Calculations on Se_{Hg} in ordered Mg0.5Hg0.5Se [P-4m2] with r²SCAN+rVV10 with HSE06 band edges yield a ZPL position for electron capture by a center of charge +1 of 0.98 eV, a dFC (electron capture, initial charge state +1) of 0.59 eV, an average phonon energy ⟨ħω⟩ for electron trapping at a defect of charge +1 of 21 meV, a lower-bound Huang-Rhys factor for capture of an electron by the defect with charge +1 of 28.4 and a classical nonradiative multiphonon (NMP) barrier for electron capture in charge state +1 of 0.06 eV.
Calculations on La on Ba's site in BaZn2(PO4)2 [P21/c] with r²SCAN with HSE06 band edges (remark: further charges may be stable) yield a number of unpaired electrons in the +1 charge state of 0.00 and a number of unpaired electrons in the 0 charge state of 1.
Calculations on Si_{Mo} in molybdenite (molybdenum disulfide) [P63/mmc] with r²SCAN+rVV10 with HSE06 band edges yield a number of unpaired electrons in the -1 charge state of 1 and a number of unpaired electrons in the -2 charge state of 0.00.
With r²SCAN+rVV10 with HSE06 band edges, we obtain for Br_{S} in Tl4SiS4 [Cc] (4a (0.35, 0.35, 0.63), allowed μi giving the lowest defect ΔHf) a formation energy ΔEf with the Fermi level at the center of the bandgap of 0.58 eV.
Calculations on a La3SbO7(110) slab [Cmcm] (top layer half a plane of O, then O, from the bulk band edges) with r²SCAN yield a VBM depth below vacuum of 5.64 eV.
With r²SCAN, we obtain for a Pd4B(11-1) slab [C2/c] (top layer Pd, then Pd, Pd and PdB) a surface formation energy of 1.56 J/m².
With r²SCAN with HSE06 band edges, we obtain for Si_{Mg} in MgSiAsP [Cc] (growth conditions most conducive to defect formation) a formation energy E_f of the defect with charge +2 for a Fermi level at the top of the valence band of -0.57 eV, a formation energy E_f of the defect with charge +1 for a Fermi level at the top of the valence band of 0.65 eV, a formation energy E_f of the defect with charge 0 for a Fermi level at the top of the valence band of 2.18 eV, a formation energy E_f of the defect with charge -1 for a Fermi level at the top of the valence band of 4.31 eV and a formation energy E_f of the defect with charge -2 for a Fermi level at the top of the valence band of 6.77 eV.
With r²SCAN with HSE06 band edges, we obtain for Al_{Ti} in Mg4TiN4 [P-1] (remark: further charges may be stable) a 300 K emission peak width (FWHM) for capture of a CBM electron by the 0 charge state of 0.50 eV.
Calculations on Si vacancy in BaGa2Si2O8 [C2/c] (site 8f at 0.08 0.36 0.52) with r²SCAN with HSE06 band edges (remark: further charges may be stable) yield a number of unpaired electrons in the +2 charge state of 0.00, a number of unpaired electrons in the +1 charge state of 1, a number of unpaired electrons in the 0 charge state of 0.00, a number of unpaired electrons in the -2 charge state of 0.00 and a number of unpaired electrons in the -4 charge state of 0.00.
Calculations on Co_{Zn} in CuZn2AlTe4 [I-42m] with r²SCAN+rVV10 with HSE06 band edges yield a PL FWHM (300 K, hole capture, initial charge -1) of 0.20 eV.
Calculations on a random solid solution of AgAlSe1.792S0.208 [I-42d] with r²SCAN yield a mean first-shell distance R for Ag–S pairs of 2.56 Å, a mean first-shell distance R for Ag–Se pairs of 2.67 Å, a mean first-shell distance R for Al–S pairs of 2.28 Å and a mean first-shell distance R for Al–Se pairs of 2.39 Å.
Calculations on the (10-11) surface of Ca3Rh4Al12 [P63/mmc] (ending in Al over 4 Al) with r²SCAN yield a work function φ of 3.92 eV.